DFT results

rev-vdW-DF2 gives Ti(CH3CH(CH3)O)4(NH) adsorbed on N/Ti-terminated TiN(100) a longest C-O bond length within the adsorbate of 1.43 Å and a Ti-N bond length within the adsorbate of 1.91 Å.
rev-vdW-DF2 gives Ta(NH3)Cp(CO)2 adsorbed on N-terminated ε-TaN(10-11) (remark: a bond is so stretched that an adsorbate may be little more than its pieces; a pose with a barely broken bond is lower; some starts fell apart, so it may be short-lived) a longest C-O bond length within the adsorbate of 1.35 Å and a Ta-N bond length within the adsorbate of 2.32 Å.
rev-vdW-DF2 predicts that IrCp(CO)2 adsorbed on Si-terminated IrSi(011) (axes b < a < c) has a longest C-O bond length within the adsorbate of 1.19 Å.
rev-vdW-DF2 predicts that Al(acac)Cl adsorbed on Al/Ir-terminated IrAl(110) (acac: acetylacetonate) has a longest C-O bond length within the adsorbate of 1.46 Å and a Al-Cl bond length within the adsorbate of 2.12 Å.
rev-vdW-DF2 predicts that CO-precovered (3.6 nm⁻²), Si-terminated CoSi2(111) with adsorbed Co(CO)4 (1.12 nm² cell) has a longest C-O bond length within the adsorbate of 1.28 Å.
rev-vdW-DF2 gives Ru(CH2C(CH)CH2)(CO)3 adsorbed on Ru/Si-terminated CsCl-type RuSi(110) a longest C-O bond length within the adsorbate of 1.18 Å.
rev-vdW-DF2 predicts that Mo/N-terminated β-Mo2N(001) with adsorbed Mo(NH)(CO)2 has a longest C-O bond length within the adsorbate of 1.27 Å, a Mo-O bond length within the adsorbate of 2.33 Å, a Mo-N bond length within the adsorbate of 2.06 Å and a N-H bond length within the adsorbate of 1.03 Å.